1. Al(111) + 3.6 I/nm² (adsorbed on the bare surface), removal of one surface atom as AlI(g), 0.83 nm² surface cell: RPBE//r2SCAN+rVV10 (remark: not checked against measurements; an upper bound) ΔE$_{rem}$ (minimum over sites found, any ligands supplied by the surface) 1.90 eV
2. HCl-adsorbed Si(100) (θ = 0.8 HCl/nm², clean starting surface: p(2×2), buckled dimers), removal of one surface atom as SiCl(g), 1.18 nm² surface cell: RPBE//r2SCAN+rVV10 (remark: not checked against measurements; an upper bound) ΔE$_{rem}$ (minimum over sites found, any ligands supplied by the surface) 5.59 eV
3. initially bare α-Al$_{2}$O$_{3}$(0001) with 2.9 × 10¹⁴ O atoms/cm² each replaced by 2 Cl, removal of one surface atom as AlCl3(g), 1.37 nm² surface cell: HSE06//r2SCAN+rVV10 (remark: not checked against measurements; an upper bound) ΔE$_{rem}$ (minimum over sites found, any ligands supplied by the surface) 4.16 eV
4. rearranged form of bare β-Si3N4(0001), after replacing 2.7 N per nm² by 3 Cl each, removal of one surface atom as SiCl4(g), 1.50 nm² cell: r2SCAN+rVV10 (remark: not checked against measurements; a rebuilt layer, which a real surface needn't reach; an upper bound) ΔE$_{rem}$ (minimum over sites found, any ligands supplied by the surface) 3.63 eV
5. (10-10)-oriented wurtzite ZnO with 4.5 HCl/nm² adsorbed on a previously adsorbate-free surface, removal of one surface atom as ZnCl2(g), 1.34 nm² surface cell: HSE06//r2SCAN+rVV10 (remark: not checked against measurements; an upper bound) ΔE$_{rem}$ (minimum over sites found, any ligands supplied by the surface) 2.62 eV
6. initially bare Cu(100), after adsorbing 1.0 N per nm², removal of one surface atom as Cu(g), 1.01 nm² cell: r2SCAN+rVV10 (remark: not checked against measurements; an upper bound) ΔE$_{rem}$ (minimum over sites found, any ligands supplied by the surface) 5.03 eV
7. Cl/O/Ru(0001) coadsorption system (4.0 Cl/nm² added to 1/4 ML of hcp-site O in a 2×2 pattern), removal of one surface atom as Ru(g), 1.01 nm² surface cell: rev-vdW-DF2//r2SCAN+rVV10 (remark: not checked against measurements; a rebuilt layer, which a real surface needn't reach; an upper bound) ΔE$_{rem}$ (minimum over sites found, any ligands supplied by the surface) 8.13 eV
8. GaN(0001), with OH on three in four of the top Ga atoms and H2O on the rest, after adsorbing 3.8 HCl per nm², removal of one surface atom as NH3(g), 1.05 nm² cell: HSE06//r2SCAN+rVV10 (remark: not checked against measurements; a rebuilt layer, which a real surface needn't reach; an upper bound; the polar slab has an unscreened field; the starting surface has a lower form) ΔE$_{rem}$ (minimum over sites found, any ligands supplied by the surface) 2.12 eV
9. initially bare monoclinic ZrO2(-111), after adsorbing 6.8 HCl per nm², removal of one surface atom as ZrCl4(g), 1.33 nm² cell: HSE06//r2SCAN+rVV10 (remark: not checked against measurements; a rebuilt layer, which a real surface needn't reach; an upper bound) ΔE$_{rem}$ (minimum over sites found, any ligands supplied by the surface) 3.67 eV
10. surface formed by adsorbing HF on bare rutile TiO$_{2}$(110) at an areal density of 3.5 nm⁻², removal of one surface atom as TiF4(g), 1.15 nm² surface cell: RPBE//r2SCAN+rVV10 (remark: not checked against measurements; a rebuilt layer, which a real surface needn't reach; an upper bound; sensitive to the slab's thickness) ΔE$_{rem}$ (minimum over sites found, any ligands supplied by the surface) 1.80 eV
11. 4H-SiC(0001), with one H on each top Si atom, removal of one surface atom as SiH(g), 0.98 nm² surface cell: HSE06//r2SCAN+rVV10 (remark: not checked against measurements; an upper bound; on the hexagonally stacked one of this polytype's two terraces) ΔE$_{rem}$ (minimum over sites found, any ligands supplied by the surface) 9.99 eV
12. MgO(111) (hydroxylated, initial bridging OH: 13.1 nm⁻², HF adsorbed: 8.7 nm⁻²), removal of one surface atom as H2O(g), 0.92 nm² surface cell: RPBE//r2SCAN+rVV10 (remark: not checked against measurements; a rebuilt layer, which a real surface needn't reach; an upper bound) ΔE$_{rem}$ (minimum over sites found, any ligands supplied by the surface) 0.68 eV
13. initially bare bixbyite In2O3(111), after replacing 1.7 O per nm² by 2 F each, removal of one surface atom as InF3(g), 1.78 nm² cell: RPBE//r2SCAN+rVV10 (remark: not checked against measurements; an upper bound) ΔE$_{rem}$ (minimum over sites found, any ligands supplied by the surface) 4.88 eV
14. hydroxylated rutile SnO2(110), with 4.7 terminal OH and 4.7 bridging OH per nm², after replacing 7.0 OH per nm² by F, removal of one surface atom as SnF4(g), 1.29 nm² surface cell: RPBE//r2SCAN+rVV10 (remark: not checked against measurements; an upper bound; sensitive to the slab's thickness) ΔE$_{rem}$ (minimum over sites found, any ligands supplied by the surface) 4.00 eV
15. Si$_{0.5}$Ge$_{0.5}$(100)-(2×1), initially with one H on each dimer atom, in which 3.3 H per nm² have been swapped for F, removal of one surface atom as GeF4(g), 1.23 nm² surface cell: HSE06//r2SCAN+rVV10 (remark: not checked against measurements; an upper bound; one random arrangement of the alloy) ΔE$_{rem}$ (minimum over sites found, any ligands supplied by the surface) 9.02 eV
16. (010) surface of β-Ga$_{2}$O$_{3}$, hydroxylated with 5.8 terminal and 5.8 bridging OH groups per nm², following adsorption of 5.8 HCl per nm², removal of one surface atom as GaCl3(g), 1.37 nm² surface cell: rev-vdW-DF2//r2SCAN+rVV10 (remark: not checked against measurements; a rebuilt layer, which a real surface needn't reach; an upper bound) ΔE$_{rem}$ (minimum over sites found, any ligands supplied by the surface) 2.16 eV
17. clean TiN(100) surface after uptake of 16.8 Br atoms/nm², removal of one surface atom as TiBr4(g), 0.71 nm² surface cell: r2SCAN+rVV10 (remark: not checked against measurements; a rebuilt layer, which a real surface needn't reach; an upper bound; the slab may be too thin) ΔE$_{rem}$ (minimum over sites found, any ligands supplied by the surface) 1.83 eV
18. hydroxyl-terminated m-HfO$_{2}$ (-111), 2.3 terminal plus 2.3 bridging OH per nm², at a HF coverage of 4.6 per nm², removal of one surface atom as H2O(g), 1.31 nm² surface cell: r2SCAN+rVV10 (remark: not checked against measurements; a rebuilt layer, which a real surface needn't reach; an upper bound) ΔE$_{rem}$ (minimum over sites found, any ligands supplied by the surface) 1.36 eV
19. initially bare Ge(100), with buckled dimers (p(2×2)), after adsorbing 7.8 F per nm², removal of one surface atom as GeF4(g), 1.28 nm² cell: HSE06//r2SCAN+rVV10 (remark: not checked against measurements; a rebuilt layer, which a real surface needn't reach; an upper bound) ΔE$_{rem}$ (minimum over sites found, any ligands supplied by the surface) 2.74 eV
20. initially bare InP(110), after adsorbing 2.7 Cl per nm², removal of one surface atom as InCl(g), 1.47 nm² cell: HSE06//r2SCAN+rVV10 (remark: not checked against measurements; a rebuilt layer, which a real surface needn't reach; an upper bound) ΔE$_{rem}$ (minimum over sites found, any ligands supplied by the surface) 2.17 eV
21. initially bare Rh(111), after adsorbing 5.4 H per nm², removal of one surface atom as Rh(g), 0.75 nm² cell: r2SCAN+rVV10 (remark: not checked against measurements; an upper bound; its electronic state is in doubt; r2SCAN+rVV10's magnetism here may be an artefact) ΔE$_{rem}$ (minimum over sites found, any ligands supplied by the surface) 7.14 eV
22. AlN(10-10), with one F on each top Al and one H on each top N, after replacing 1.1 N per nm² by 3 F each, removal of one surface atom as AlF3(g), 0.93 nm² surface cell: RPBE//r2SCAN+rVV10 (remark: not checked against measurements; a rebuilt layer, which a real surface needn't reach; an upper bound) ΔE$_{rem}$ (minimum over sites found, any ligands supplied by the surface) 0.97 eV
23. hydroxylated low-quartz SiO$_{2}$(0001) with 9.7 × 10^14 cm⁻² geminal silanols, after adsorbing 1.4 × 10^14 cm⁻² HF, removal of one surface atom as H2O(g), 1.44 nm² surface cell: RPBE//r2SCAN+rVV10 (remark: not checked against measurements; an upper bound) ΔE$_{rem}$ (minimum over sites found, any ligands supplied by the surface) 0.36 eV
24. initially bare cubic TaN(100), after replacing 10.4 N per nm² by O, removal of one surface atom as TaO2(g), 0.77 nm² surface cell: rev-vdW-DF2//r2SCAN+rVV10 (remark: not checked against measurements; a rebuilt layer, which a real surface needn't reach; an upper bound; its electronic state is in doubt; r2SCAN+rVV10's magnetism here may be an artefact; the starting surface has a lower form) ΔE$_{rem}$ (minimum over sites found, any ligands supplied by the surface) 9.07 eV